Simulation summary

derived from G0W0@r2SCAN (with r2SCAN's spin-orbit coupling added) predicts that K<sub>4</sub>HgP<sub>2</sub> [R-3m, rhombohedral] has a theoretical G0W0+SOC band-gap mismatch relative to a target of 2.3 eV of 0.17 eV.